Calculated properties

Compound	Symmetry	System	Theory	Remark	Result	experiment
Zr$_3$S$_2$Te$_4$	No. 156	point defect Nb$_{Zr}$ (site 2 of 3), site fraction 1/12	rVV10	doubtful	mean density of states in a window of roughly ±0.4 eV centred on E$_F$ 0.393 states/eV per atom	-
BaCaPt$_2$Ga$_2$	No. 164	-	DFT (PBEsol)	-	volume 22.6 Å³ per atom	-
CdGeN$_2$	-	(010)-cut slab, roughly 14 angstroms thick, using the ordered phase's crystallographic axes, outermost cadmium atoms replaced by mercury	DFT (r2SCAN)	-	conduction band minimum below the vacuum level 4.76 eV	-
Ag$_2$Zn$_8$Ga(0 0 1) surface	No. 12	19.0 Å slab	DFT (r2SCAN)	-	mean density of states in a window of roughly ±0.2 eV centred on E$_F$ 0.259 states/eV per atom	-
Hf$_2$RuRh	No. 225	point defect Ag$_{Rh}$, site fraction 1/8	hybrid DFT (HSE06)	-	mean density of states in a window of roughly ±0.4 eV centred on E$_F$ 0.552 states/eV per atom	-
Mo4S7Te	Cm	neutral S vacancy (site 4 of 7), 24-atom cell, from the pure elements	DFT-LDA	doubtful: it includes the strain energy of another functional's geometry	defect formation energy 3.61 eV	-
Y$_2$ScInN$_4$	No. 65	neutral point defect Va$_{In}$, 32 atoms per supercell	SCAN+rVV10	doubtful: the moment doesn't fit the electron count, so bands are partly filled on this k-mesh	net magnetic moment of the simulation cell (spin only) 2.395 μ_B; largest on-site spin moment 0.288 μ_B	-
GeSi5	R3	neutral H interstitial, 48-atom cell, Si-rich	vdW-DF3-opt2	doubtful: it includes the strain energy of another functional's geometry	defect formation energy 1.53 eV	-
IrB$_2$(0 0 1) surface	No. 59	8.0 Å slab	MACE-MPA-0 (machine-learned potential)	-	surface energy 2.38 J/m2	-
Na$_6$MgSn$_2$	No. 12	-	hybrid DFT (HSE06)	doubtful: it includes the strain energy of another functional's geometry	E$_f$ -0.17 eV/atom	-
MgHg$_2$Zn$_2$Te$_5$	No. 160	-	DFT (r2SCAN)	-	volume 32.3 Å³ per atom	-
SrCaGa$_4$O$_8$	No. 44	neutral point defect Sr$_{i}$, 28 atoms per supercell	GW (G0W0@r2SCAN)	-	calculated largest spacing between adjacent energy levels near the Fermi level 4.416 eV; calculated electronic gap between occupied and empty levels 4.416 eV	-
Zr$_2$ZnIn(1 0 0) surface	No. 139	6.5 Å slab	r2SCAN+SOC	-	mean density of states in a window of roughly ±0.2 eV centred on E$_F$ 1.019 states/eV per atom	-
Mg$_3$Pd$_4$Al	No. 139	neutral point defect Pd$_{Mg}$ (14-fold site), 32 atoms per supercell	DFT (PBEsol)	-	mean density of states in a window of roughly ±0.4 eV centred on E$_F$ 0.379 states/eV per atom	-
RbKAuP	No. 38	point defect Sn$_{P}$ (4-fold site), site fraction 1/8	MGGAC	-	net magnetic moment of the simulation cell (spin only) 1.001 μ_B; largest on-site spin moment 0.257 μ_B	-
PdAu6In2	C2/m	-	DFT (r2SCAN)	-	volume 17.9 Å³ per atom	-
Y$_3$PdAg$_2$(1 1 0) surface	No. 123	7.5 Å slab	hybrid DFT (HSE06)	-	vacuum work function 3.17 eV	-
TiPt$_4$S$_3$Se$_7$	No. 156	neutral point defect Se$_{Pt}$ (site 1 of 4), 45 atoms per supercell	r2SCAN+D3(BJ)	doubtful: the average over energy may be far from the value at the Fermi level itself, and can even change the other way	mean density of states in a window of roughly ±0.4 eV centred on E$_F$ 0.202 states/eV per atom	-
GaAl$_5$N$_4$P$_2$	No. 8	neutral point defect Al$_{P}$ (site 2 of 2), 24 atoms per supercell	BLYP	doubtful	net magnetic moment of the simulation cell (spin only) 0.118 μ_B; largest on-site spin moment 0.035 μ_B	-
CsAsF$_4$(1 0 0) surface	No. 5	19.0 Å slab	HSEsol+SOC	doubtful: it includes the strain energy of another functional's geometry	surface energy 0.07 J/m2	-
ilmenite-type LiNbO$_3$	No. 148	point defect Re$_{Nb}$, site fraction 1/8	DFT (PBEsol)	-	net magnetic moment of the simulation cell (spin only) 2 μ_B; largest on-site spin moment 0.901 μ_B	-
In2AsSb	I-42d	(110) surface, 8.9 Å film	DFT (r2SCAN)	-	ionization potential 4.96 eV	-
Sc$_6$Ir$_3$RhSn$_2$	No. 107	-	DFT (r2SCAN)	-	ρ$_{calc}$ 8.738 g cm⁻³; average nearest-neighbor distance 2.835 Å; lattice parameter along the a axis 4.461 Å; lattice parameter c 22.67 Å; avg. distance from Ir to its 13 NNs 2.948 Å; avg. distance from Rh to its 13 NNs 2.945 Å	-
wurtzite MgTe	P63mc	Si substituting for Te, 1 in 18	DFT (PBEsol)	-	calculated largest spacing between adjacent energy levels near the Fermi level 1.410 eV; calculated electronic gap between occupied and empty levels 0.000 eV	undoped MgTe (β, wurtzite, P63mc): band gap = 3.49 eV (direct)